DFT results

gas-phase reaction MoO2(OEt)2 → MoO2(OEt) + OEt by r²SCAN-D4//PBE0-D3(BJ) (remark: not checked against measurements) => bond dissociation enthalpy at 298 K 400.7 kJ/mol
gas-phase reaction GeH3(SMe) → GeH3 + SMe by ωB97M-V//PBE0-D3(BJ) (remark: not checked against measurements) => bond dissociation enthalpy at 298 K 303.0 kJ/mol, reaction Gibbs free energy at 298 K and 1 bar 258 kJ/mol, reaction Gibbs free energy at 500 K and 1 bar 227 kJ/mol, reaction Gibbs free energy at 700 K and 1 bar 196 kJ/mol
gas-phase reaction Hf(iBu)4 → Hf(iBu)3 + iBu by ωB97M(2)//PBE0-D3(BJ) (remark: not checked against measurements) => bond dissociation enthalpy at 298 K 334.6 kJ/mol
the gas-phase reaction WOF4(thf) → WOF4 + THF, thf: tetrahydrofuran by ωB97M-V//PBE0-D3(BJ) (remark: this method missed its lab check) => bond dissociation enthalpy at 298 K 100.9 kJ/mol, reaction Gibbs free energy at 298 K and 1 bar 52 kJ/mol, reaction Gibbs free energy at 500 K and 1 bar 17 kJ/mol, reaction Gibbs free energy at 700 K and 1 bar -17 kJ/mol
gas-phase reaction TaCl4(Me-amd) → TaCl4 + Me-amd, Me-amd: N,N'-dimethylacetamidinato by r²SCAN-D4//PBE0-D3(BJ) (remark: not checked against measurements) => bond dissociation enthalpy at 298 K 367.3 kJ/mol
the gas-phase reaction Zr(NEtMe)(OMe)3 → Zr(NEtMe)(OMe)2 + OMe by r²SCAN-D4//PBE0-D3(BJ) (remark: not checked against measurements) => bond dissociation enthalpy at 298 K 440.9 kJ/mol
gas-phase reaction GeCl4(OH2) → GeCl4 + H2O by CCSD(T)//PBE0-D3(BJ) (remark: not checked against measurements; a ligand is only loosely held) => bond dissociation enthalpy at 298 K 4.6 kJ/mol
gas-phase reaction GeF(OH)3 → Ge(OH)3 + F by ωB97M-V//PBE0-D3(BJ) => bond dissociation enthalpy at 298 K 530.0 kJ/mol, reaction Gibbs free energy at 298 K and 1 bar 490 kJ/mol, reaction Gibbs free energy at 500 K and 1 bar 462 kJ/mol, reaction Gibbs free energy at 700 K and 1 bar 434 kJ/mol